{"formula": "Zn8LaMg4", "sg": "C2/m, No. 12", "case": "lithium atom occupying a magnesium lattice site (Li_Mg), 1 in 8", "xc": "vdW-DF", "remark": "doubtful: it includes the strain energy of another functional's geometry", "substitution energy E_sub [eV]": -0.14}
{"formula": "BiTi4N2S", "sg": "P-6m2, No. 187", "case": "neutral titanium on the bismuth site (Ti_Bi), 32-atom cell", "xc": "HSE", "density of states N(E) averaged over approximately EF ± 0.4 eV [states/eV per atom]": 0.386}
{"formula": "(110)-oriented Tl2S2Te surface", "sg": "Cmc2_1, No. 36", "case": "11.9 Å film", "xc": "GGA-PBEsol", "CBM depth below vacuum [eV]": 3.87}
{"formula": "hafnium dodecaboride", "sg": "Fm-3m, No. 225", "xc": "r²SCAN", "density of states N(E) averaged over approximately EF ± 0.4 eV [states/eV per atom]": 0.093}
{"formula": "AlTa2Zr3C2", "sg": "P3m1, No. 156", "case": "gallium atom occupying an aluminum lattice site (Ga_Al), 1 in 4", "xc": "GGA-PBEsol", "density of states N(E) averaged over approximately EF ± 0.4 eV [states/eV per atom]": 0.632}
{"formula": "RbTmO2", "sg": "R-3m", "case": "(11-20) surface, 3.4 Å film", "xc": "GGA-PBEsol", "magnetic moment per atom [Bohr magnetons per atom]": 0.50}
{"formula": "AlZnCu2Sc4", "sg": "R-3m, No. 166", "xc": "rev-vdW-DF2", "remark": "doubtful: it includes the strain energy of another functional's geometry", "formation energy from the elements [eV per atom]": -0.36}
{"formula": "iron sesquioxide", "sg": "R-3c, No. 167", "case": "copper atom occupying an iron lattice site (Cu_Fe), 1 in 16", "xc": "GGA-PBEsol", "remark": "doubtful: the cells may be in different spin or electronic states, so their differences needn't come from the stated change", "density of states N(E) averaged over approximately EF ± 0.4 eV [states/eV per atom]": 0.737}